Computed values

formula & space group & functional & result \\
\hline
Mn$_{6}$Pt$_{9}$Ga$_{4}$ & P$\bar{4}$m2 & DFT-r2SCAN & volume 15.2 Å³ per atom \\
Rb$_{4}$O$_{15}$ & P1 & DFT-r2SCAN & ρ$_{calc}$ 2.92 g/cm3; decomposition energy ΔE$_{d}$ (compound minus competing phases) 126 meV per atom; cohesive energy (E$_{coh}$) 2.88 eV/atom \\
MgB$_{2}$C$_{4}$ & Cmcm & DFT-r2SCAN & volume 6.8 Å³ per atom \\
BaP$_{2}$N$_{4}$ & Imm2 & DFT-r2SCAN & volume 13.2 Å³ per atom \\
KCrCl$_{3}$ & P2$_{1}$2$_{1}$2$_{1}$ & r2SCAN+U & ρ$_{calc}$ 2.65 g/cm3; decomposition energy ΔE$_{d}$ (compound minus competing phases) -13 meV per atom \\
BaBiO$_{2}$I & Cmcm & DD-r2SCANH with spin-orbit coupling & offset of the lowest direct gap above the band gap computed with DD-r²SCANH 0.14 eV \\
Cu$_{3}$PtTe$_{2}$I$_{3}$ & P$\bar{3}$m1 & HSE06 with spin-orbit coupling & calculated E$_{g}$ 0.24 eV \\
LuRu$_{2}$Ge$_{2}$ & I4/mmm & DFT-r2SCAN & enthalpy of formation -0.64 eV/atom \\